Simulation summary

HSE06 on r²SCAN+rVV10 geometries run on (10-10)-oriented 180° domain wall in ZnO with the wurtzite structure, the zigzag inversion boundary IDB*, at +4% biaxial strain across the polar axis (remark: not checked against measurements; small changes of the gap are unreliable) finished: calculated bandgap (of a single domain, on the supercell's k-mesh) = 2.50 eV, calculated bandgap (with the walls, on the supercell's k-mesh) = 2.50 eV, upward shift of the valence band top from its single-domain position = 0.01 eV, ΔEc relative to a single domain = 0.01 eV
rev-vdW-DF2 run on CCHCH2CCCHCHC(a) → CCH2CHC(a) + CCHCHC(a) on Ru(0001) precovered with 2.0 × 10¹⁴ CN/cm², 1.02 nm² cell (remark: close to its periodic image, so may depend on the cell's size) finished: length of the breaking C-C bond at the TS = 1.90 Å, magnitude of the TS imaginary frequency with the slab atoms held fixed = 539 1/cm, net charge on the adsorbate at the saddle point (Bader partitioning) = -1.58 e, ZPVE correction to the forward barrier height = -0.07 eV
r²SCAN with spin–orbit coupling run on Zr2Ni2Sn (P4/mbm), r2SCAN structure finished: specific Sharvin conductance, (001) plane = 0.715 ×10¹⁵ S/m², specific Sharvin conductance, (100) plane = 0.277 ×10¹⁵ S/m², specific Sharvin conductance, (110) plane = 0.266 ×10¹⁵ S/m², specific Sharvin conductance, (101) plane = 0.655 ×10¹⁵ S/m², specific Sharvin conductance, (111) plane = 0.609 ×10¹⁵ S/m²
r²SCAN ΔSCF on r²SCAN+rVV10 geometries run on TiN(111) with a complete O monolayer at the would-be N positions and 1/3 ML of H bound to O, Si atom (in C6H19N2Si, which has no bond to the surface; bonded to 2 N and 2 C) of reacted SiMe2(NMe2)2 (turned into C6H19N2Si (with H from the slab, with no bond to the surface)), coverage 1.08 per nm² (remark: not checked against measurements; an idealized termination; other products may be lower; the hole is probably overscreened in this small cell; a charge-transfer final state, so the main line may lie higher) finished: core-level Si 2p3/2 binding-energy shift (relative to Si bonded to 2 N and 2 C in gaseous SiMe2(NMe2)2, after adding the adsorbate-free surface's work function) = 0.92 eV, final-state (screening) part of the Si 2p3/2 shift (relative to Si bonded to 2 N and 2 C in gaseous SiMe2(NMe2)2, after adding the adsorbate-free surface's work function) = -1.14 eV
harmonic transition-state theory on RPBE//rev-vdW-DF2 run on AlI* dissociation to Al* and I* on Al-terminated Al3Ta(110) (remark: the saddle has no imaginary mode on a rigid slab) finished: log10(k_rev/s⁻¹) at 300 °C, per site at unit coverages = 8.1, log10 of the reactive sticking probability at 300 °C = 0.0
ωB97X-D3(BJ) run on gaseous RuF2Cl2, name: dichlorodifluororuthenium (remark: a ground state's spin is unsure) finished: center-to-ligand Ru-F separation = 1.836 Å, center-to-ligand Ru-Cl separation = 2.172 Å, angle between two Ru–Cl bonds = 99 °, Cl–Ru–F angle = 98 °, angle between two Ru–F bonds = 156 °
r²SCAN+rVV10 run on tetragonal (P42/nmc) ZrO2 with Y on 6.25% of the cation sites and compensating vacancies on 1.56% of the O sites, with the dopants filling adjacent cation planes in turn, normal to the polar phase's c axis, stress-free, Zr30Y2O63 cell (remark: this method missed its lab check) finished: mean static relative permittivity at constant strain = 40.5, lowest principal clamped static permittivity ε^S = 20.7, intermediate principal static κ at fixed strain = 49.5, ε_max^S (static, largest principal value) = 51.3
DD-PBE0 on HSE06 geometries run on hexagonal La2O3 (P-3m1), interstitial H next to interstitial O, charge 0, spin 1/2, about Cs symmetry, nucleus: La with 8 O at 2.34 to 3.02 Å, 2.39 Å from the atom with the most spin (remark: this charge is never the stable one) finished: local spin population from Voronoi analysis = -0.009 electrons
r²SCAN+rVV10 run on single CH4 molecule on freestanding ML h-BN with one O-substituted nanopore (central N + 3 nearest neighbors removed, 6 edge atoms replaced), at the transition state for passing through finished: pore dilation (average lateral displacement of the closest sheet atoms away from the guest species) = 0.08 Å, maximum displacement d_max of any atom in the sheet = 0.73 Å, distortion energy of the sheet = 0.64 eV, net spin magnetic moment μs = 0.00 μ_B
rev-vdW-DF2 run on CH3N(CH2)CH3(ads) on RuAl(100) with Al termination finished: net adsorbate charge (Bader partitioning of the electron density) = -0.89 e, adsorption-induced work function change at a coverage of one adsorbate per 1.07 nm² = -0.43 eV, largest harmonic frequency of the adsorbed species = 3004 1/cm
CCSD(T)//ωB97X-D3(BJ) run on removal of one hydrogen atom from an isolated C3H6 molecule to leave CH3CCH2, parent molecule: propene (remark: not checked against measurements) finished: BDE at 0 K = 4.57 eV
ωB97M-V/SMD//B3LYP-D4 with no outer waters run on the aqueous equilibrium [TaO(OH)3(H2O)2] + CH4N2O ⇌ [Ta(CH4N2O)(OH)5] + H2O, ligand, in any protonation state: urea (remark: not checked against measurements, and ωB97M-V/SMD's mean absolute error on binding constants is 8.1 log units) finished: log10 equilibrium constant (25 °C) = 2.6, ΔG° of reaction at 25 °C = -15.0 kJ mol⁻¹
a collision-limit estimate on CCSD(T)//PBE0-D3(BJ) run on the gas-phase reaction TaF4(NiPr2) → TaF4 + NiPr2 (remark: not checked against measurements) finished: maximum possible log10 k∞ at 200 °C, k∞ in s⁻¹ = -20.7, maximum possible log10 k∞ at 300 °C, k∞ in s⁻¹ = -13.6, maximum possible log10 k∞ at 400 °C, k∞ in s⁻¹ = -8.6
HSE06 ΔSCF on r²SCAN geometries run on In-Ga-Zn oxide (amorphous, 1:1:2 metal atomic ratio), O atom (neighbours Zn at 1.94 Å (which has 4 O), Zn at 2.02 Å (4 O), Zn at 2.05 Å (4 O), In at 2.14 Å (6 O)), defect-free, quenched sample 4 (remark: not checked against measurements; a learned potential made the glass) finished: ΔEB(O 1s) with respect to the pristine-film O average = -0.35 eV
RPBE//rev-vdW-DF2 run on the reaction Al(CH3)2F* → Al(CH3)F* + CH3* on Al/Ir-terminated IrAl(110) (remark: this method puts whole depositions too far uphill) finished: surface reaction energy ΔE, each adsorbate in its own cell = -0.30 eV
rev-vdW-DF2 run on the reaction SiF2I2* → SiF2I* + I* on Si-terminated tetragonal MoSi2(112) (remark: not checked against measurements) finished: surface reaction energy ΔE, each adsorbate in its own cell = -1.46 eV
HSE06 run on alpha-quartz SiO2 (P3221), interstitial B, charge +2, spin 1/2, about C1 symmetry, nucleus: O with 1 B at 1.54 Å and 2 Si at 1.71 to 1.76 Å, 1.54 Å from the atom with the most spin (remark: this charge is never the stable one) finished: atomic p spin population ρp (PAW sphere) = 0.019 electrons
r²SCAN+rVV10 run on AlN(10-10) surface with one OH on every surface Al atom and one H on every surface N atom, etch step *Al + *OH + HBr(g) → *Al-Br + H2O(g) (HBr turning OH into H2O), 0.93 nm² cell (remark: not checked against measurements; the surface is metastable, as it has a lower form) finished: ΣE(isolated products) − ΣE(isolated reactants) = -0.16 eV, E(adsorbed products) − E(separated reactants) = -0.71 eV, E_des of the gaseous product = 0.54 eV
rev-vdW-DF2 run on a parallel bilayer of GaSe-type AlS on H-MoTe2 in AbA BccB stacking, sites lettered from the bottom, anions in capitals, strained to a common lattice (remark: not checked against measurements) finished: VBM relative to the vacuum level above = -5.062 eV, E_CBM − E_vac (top side) = -4.341 eV
optB88-vdW//rev-vdW-DF2 run on elementary step SiH2Cl* → SiHCl* + H* at the Ni/Si-terminated (111) surface of NiSi (remark: the same calculation in rev-vdW-DF2 missed its lab check) finished: forward barrier Ea,fwd, referenced to the adsorbed reactant = 0.60 eV
ωB97M-V//ωB97X-D3(BJ) run on silylation channel of the gas-phase Si(OCH3)4 + Si2H6 reaction leading to CH3OSi(OCH3)(SiH3)OCH3 + SiH3OCH3 (remark: not checked against measurements) finished: activation enthalpy ΔH‡ at 298 K for the singlet pathway from isolated reactants = 175.0 kJ mol⁻¹
ωB97M-V//ωB97X-D3(BJ) run on gas-phase fragmentation of the WOCl4(OH2)⁻ anion to WOCl4⁻ and neutral H2O (remark: not checked against measurements) finished: 0 K dissociation energy = 0.45 eV
RPBE//r²SCAN+rVV10 run on initially bare cubic TaN(100), after replacing 1.3 N per nm² by O, reaction N(surface) + H2O(g) + 1/2 H2(g) → O(surface) + NH3(g), 0.77 nm² cell (remark: not checked against measurements; a rebuilt layer, which a real surface needn't reach; r2SCAN+rVV10's magnetism here may be an artefact; the starting surface has a lower form) finished: mean differential reaction energy over the range from zero to this coverage = -1.51 eV
PW6B95-D3(BJ)//ωB97X-D3(BJ) run on reactant complex of the gas-phase abstraction Ti(N(CH3)2)4 + OH → Ti(CH3NCH2)(N(CH3)2)3 + H2O, doublet (remark: not checked against measurements) finished: enthalpy relative to the separated reactants at 298 K = -205.5 kJ mol⁻¹